With r2SCAN+rVV10, we obtain for the clean MgO(100) surface with an adsorbed In_3 cluster (most stable three-dimensional or standing geometry) a shortest In-In distance within the cluster of 2.85 Å, a shortest distance to a surface O atom of 2.37 Å, a net Bader charge on the cluster of -0.13 e, a net Hirshfeld spin moment on the cluster of 0.8 μB and an adhesion energy against the free cluster frozen in this shape (positive if bound) of 1.61 eV.